ordered Mg0.75Zn0.25O (space group Pm-3m, cubic), +1% biaxial strain in the (001) plane / DFT-LDA / energy difference ΔE with respect to the unstrained lattice 1.855 meV per atom / average of the two in-plane principal stresses (tension taken as positive) 3.098 GPa